DFT results

1. Al3As2P (I-4m2, #119), under an applied pressure of 2 GPa: DFT-r2SCAN cell volume per atom 22 A^3/atom
2. CuGaMg (P-62m, #189): MS1 cell volume per atom 16 A^3/atom